formula, case, method, remark, "Hf 4f7/2 core ionization energy (relative to the vacuum level of the surface with no adsorbate, calibrated using one experimental peak) [eV]"
bare monoclinic HfO2(001), "surface Hf atom (bonded to 6 O; 0.7 Å below the adsorbate-free surface's top heavy atom) beside intact adsorbed Mo(CO)6, coverage 0.95 per nm²", PBEsol ΔSCF on r2SCAN+rVV10 geometries, "its lab check passed, but had no case like this; the surface is metastable, as it has a lower form; its calibration, in a metal, may not carry over; a bond of the surface opens; less sure for a transition metal in a compound", 21.32
"hydroxylated monoclinic (-111) ZrO2 with surface densities of 2.3 × 10¹⁴ cm⁻² terminal OH, 2.3 × 10¹⁴ cm⁻² bridging OH and 2.3 × 10¹⁴ cm⁻² H2O", "Hf atom (in C9H24HfN3; bonded to 3 N, and to 3 O of the surface) of the adsorbed product of the step O-H* + Hf(NEtMe)4 → O-Hf(NEtMe)3* + HNEtMe, coverage 0.75 per nm²", HSE06 ΔSCF on r2SCAN+rVV10 geometries, "its lab check passed, but had no case like this; its calibration, in a metal, may not carry over; the product may have lower forms; less sure for a transition metal in a compound", 20.51